{"formula": "wurtzite AlN", "sg": "P6₃mc", "case": "Ti_Al-Mg_Al associate, charge +1, spin 1/2, about Cs symmetry, nucleus: N with 4 Al at 1.89 to 1.90 Å, 2.9 Å from the atom with the most spin, mean of 2 alike", "xc": "HSE06", "¹⁴N A-tensor eigenvalue of smallest magnitude [MHz]": -0.66, "¹⁴N HFC principal value A_ii (second largest in magnitude) [MHz]": -0.70, "largest-magnitude principal value of the ¹⁴N hyperfine tensor [MHz]": 9.05, "core contribution to A_iso(¹⁴N) [MHz]": -3.13}